Calculated properties

- Na2TcI6 (space group R-3), I-site Br, 1 in 24: PET-OMAD-S (machine-learned potential) (remark: doubtful: it includes the strain energy of another functional's geometry) substitutional energy -0.43 eV
- HfTiPd4Al2 (space group P-6m2), Si substituting for Al, 1 in 8: DFT-PBEsol substitutional energy -0.02 eV
- KLa2TaO6 (space group R3), K-site Ba, 1 in 4: SOGGA (remark: doubtful: it includes the strain energy of another functional's geometry) substitutional energy -0.69 eV
- γ-TeO2 (space group P212121), P substituting for O (next to 1 Te), 1 in 16: DFT-r2SCAN substitutional energy 4.25 eV
- Ir3ZnGa2 (space group P4/mmm), Zn-site Ni, 1 in 4: PET-OMat-S (machine-learned potential) substitutional energy 0.88 eV
- La5Ru3Al2 (space group I213), Ru-site Mn, 1 in 12: PET-OMat-S (machine-learned potential) substitutional energy 1.37 eV
- Ti12NiAl3 (space group P4/mmm), Al-site Ge (site 2 of 2), 1 in 6: PET-MAD-S 1.6 (machine-learned potential) substitutional energy -0.83 eV
- CsYZnTe3 (space group Cmcm), Y-site Ca, 1 in 6: r2SCAN+D3(BJ) (remark: doubtful: it includes the strain energy of another functional's geometry) substitutional energy 1.19 eV
- Pb4SnSeTe4 (space group R-3m), Sn-site Ga, 1 in 4: DFT-PBEsol substitutional energy 0.55 eV
- KLaO2 (space group P63/mmc), K-site Sr, 1 in 8: r2SCAN+D3(BJ)-ATM substitutional energy 0.26 eV
- MgTiGa2 (space group P4/mmm), Al substituting for Mg, 1 in 8: DFT-r2SCAN (remark: doubtful) substitutional energy -0.14 eV
- Rh2PtAl (space group I-4m2), Al-site Pb, 1 in 8: BEEF-vdW (remark: doubtful: it includes the strain energy of another functional's geometry) substitutional energy 2.50 eV
- SrCuBi (space group R3m), Cu-site Ni (7-fold site), 1 in 8: DFT-PBEsol substitutional energy 0.18 eV
- Sr2Al3Sn (space group R-3m), Sr-site Na, 1 in 8: r2SCAN+D3(BJ) (remark: doubtful: it includes the strain energy of another functional's geometry) substitutional energy 1.02 eV
- wurtzite CdTe (space group P63mc), Cd-site Mn, 1 in 18: DFT-PBEsol substitutional energy 0.93 eV
- Hf3Rh2PdGaAl2 (space group Cm), Mn substituting for Rh, 1 in 6: DFT-HSE06 (remark: doubtful: the run may have ended in a false, metastable or unconverged electronic or spin state) substitutional energy 3.91 eV